Computed values

[SCAN+rVV10] Al3 Zn1 (space group Cmmm, no. 65): atomic volume = 15.5 Å3/atom
[PET-OMAD-S (machine-learned potential)] In3 La1 Pt1 (space group I4mm, no. 107) (remark: doubtful: it relaxed to a cell whose proportions differ from the given one's by over 8%): atomic volume = 24.2 Å3/atom
[OFR2] RbTlIn2Cl4 (space group P2/m), +2.4% biaxial strain in the (010) plane: atomic volume = 32.6 Å3/atom
[DFT-LDA] Ca3 Cd2 Sb4 (space group C2/m, no. 12): atomic volume = 26.5 Å3/atom